Computed values

According to DFT-HSE06, BiScO3 in R3m has a calculated band gap of 4.1 eV.